Within GGA-PBEsol, ullmannite-type IrSbSe is found to have a Poisson's ratio (Hill average) of 0.256, a longitudinal speed of sound in a polycrystal of 4.925 km/s, a transverse speed of sound in a polycrystal of 2.819 km/s and an elastic Debye temperature of 345.1 K.